According to DFT-r2SCAN, CaCo2O4 (Pnma) has a calculated density of 5.66 g/cm³, an E$_{hull}$ (compound itself excluded from the hull) of 33 meV/atom and an energy of cohesion of 5.16 eV per atom.
At the DFT-r2SCAN level, MgTa$_{4}$N$_{3}$ (P$\bar{1}$) shows a calculated density of 13.07 g/cm³, an E$_{hull}$ (compound itself excluded from the hull) of 111 meV/atom, an energy of cohesion of 6.99 eV per atom and a DOS at the Fermi level of 0.33 per eV per atom.
At the DFT-r2SCAN level, BaLaFe$_{2}$O$_{5}$ (P4/mmm) shows a calculated density of 6.36 g/cm³, an E$_{hull}$ (compound itself excluded from the hull) of 48 meV/atom and an energy of cohesion of 5.79 eV per atom.
At the r2SCAN+rVV10 level, Ta$_{4}$CN (P$\bar{3}$m1) shows a calculated density of 15.39 g/cm³, an E$_{hull}$ (compound itself excluded from the hull) of 52 meV/atom, an energy of cohesion of 8.49 eV per atom and a DOS at the Fermi level of 0.37 per eV per atom.
According to DFT-PBEsol, Ir$_{3}$ZnGa$_{2}$ (P4/mmm) has a calculated density of 15.93 g/cm³, an E$_{hull}$ (compound itself excluded from the hull) of 6 meV/atom and a DOS at the Fermi level of 0.19 per eV per atom.
At the DFT-r2SCAN level, Mn4Co5Al (P4/mmm) shows a calculated density of 7.80 g/cm³, an E$_{hull}$ (compound itself excluded from the hull) of 64 meV/atom, an energy of cohesion of 4.21 eV per atom and a DOS at the Fermi level of 0.67 per eV per atom.
According to r2SCAN+rVV10, Ta$_{6}$CN$_{2}$ (P$\bar{3}$1m) has a calculated density of 15.49 g/cm³, an E$_{hull}$ (compound itself excluded from the hull) of 71 meV/atom, an energy of cohesion of 8.38 eV per atom and a DOS at the Fermi level of 0.40 per eV per atom.
According to DFT-r2SCAN, Re$_{6}$ZnAl$_{2}$ (I4/mmm) has a calculated density of 16.06 g/cm³, an energy of cohesion of 6.06 eV per atom and a DOS at the Fermi level of 0.46 per eV per atom.
According to DFT-r2SCAN, Ti$_{3}$Mo$_{5}$C$_{3}$ (P4/mmm) has a calculated density of 7.71 g/cm³, an E$_{hull}$ (compound itself excluded from the hull) of 70 meV/atom, an energy of cohesion of 6.38 eV per atom and a DOS at the Fermi level of 0.55 per eV per atom.
According to DFT-r2SCAN, ordered Hf$_{0.5}$Ti$_{0.5}$FeSb (P$\bar{4}$m2) has a calculated density of 8.63 g/cm³, an E$_{hull}$ (compound itself excluded from the hull) of 55 meV/atom, an energy of cohesion of 4.59 eV per atom and a DOS at the Fermi level of 0.39 per eV per atom.
At the DFT-r2SCAN level, W$_{6}$RuC$_{7}$ (P6$_{3}$/mmc) shows a calculated density of 14.79 g/cm³, an E$_{hull}$ (compound itself excluded from the hull) of 93 meV/atom, an energy of cohesion of 7.73 eV per atom and a DOS at the Fermi level of 0.22 per eV per atom.
At the DFT-r2SCAN level, K2La2ZrO6 (Cmcm) shows a calculated density of 4.34 g/cm³, an E$_{hull}$ (compound itself excluded from the hull) of 82 meV/atom and an energy of cohesion of 6.01 eV per atom.